Calculated properties

Within r2SCAN+rVV10, a Cu-for-Bi substitution (Cu_Bi) in BiSbTe3 in P2/m, No. 10 (an ordered alloy) is found to have a Bader charge of the Cu atom in charge state -2 of 0.21 e.
A Cu-for-Zn substitution (Cu_Zn) in zinc blende ZnS was studied in r²SCAN, where its Bader charge of the Cu atom in charge state -1 equals 0.52 e.
Within r2SCAN+rVV10, Cu on Al's site in Al2SbAs in P-4m2 (an ordered alloy) (remark: this charge state isn't settled) is found to have a Bader charge of the Cu atom in charge state 0 of 0.14 e.
A top Cu atom (originally bonded to 4 Cl) carrying 2 tfac (the surface has 2 Cl fewer; tfac = trifluoroacetylacetonate) on CuCl2(001) (1.67 nm² cell) was studied in r2SCAN+rVV10 (remark: a lower magnetic state may exist; a state is an ion pair, not a neutral adsorbed molecule; its electronic state is in doubt), where its Cu Bader charge equals 1.29 e, its summed ligand Bader charge equals -0.88 e, its displacement of the Cu atom toward the vacuum equals 4.11 angstrom and its number of bonds still linking the Cu atom to the surface equals 0.